Task: estimate the RPA, on RPBE's structures result for the (100) surface of Ag1 Cu2 O4 (C2/m) (sites: 1) (remark: relaxed again into space group Immm, with a volume 29% larger than its try's).
Answer: F adsorption energy (RPA) 2.80 eV

Task: estimate the RPA, on RPBE's structures result for the (0001) surface of Au2 C2 Ti3 (R-3m) (sites: 1).
Answer: F adsorption energy (RPA) 0.34 eV